First-principles data

Within r2SCAN+U, GaTi4O8 (space group Cm) is found to have an energy of formation of -2.98 eV per atom.